Q: What does r2SCAN give for the CuCa₂F₈(110) surface (C2/m, No. 12) (top layer F, then F and Cu, from the bulk band edges) (remark: The electron affinity lies outside the usual range, so it may be wrong)?
A: The valence band maximum below the vacuum level is 9.47 eV.

Task: estimate the r2SCAN+rVV10 result for a self-trapped electron polaron in thallium bismuth sulfide (TlBiS₂) (R3̄m, No. 166) (remark: no self-trapped carrier was found).
Answer: self-trapping energy 0.00 eV

Task: estimate the r2SCAN+rVV10 result for Ta₂Te₃ (P2₁/m, No. 11).
Answer: layer height h from lowest to highest nucleus 4.10 Å, interlayer distance in the bulk crystal 7.15 Å and minimum interlayer atom–atom distance 3.79 Å

Task: estimate the r2SCAN+U result for the (010) surface of BaFe3(PO4)3 (Imma) (ending in half a plane of O over half a plane of BaPO2, half a plane of O and FeO2).
Answer: Δz of surface O (positive away from the slab center) -0.20 Å